Computed values

Crystal & Space group & Theory & Wire grid polarizer contrast ratio at 248 nm [dB] & Wire grid polarizer transmission (248 nm) [%] \\
\hline
Co6 Fe1 & R$\bar{3}$, rhombohedral & Meep, on r2SCAN & 18.1 & 47 \\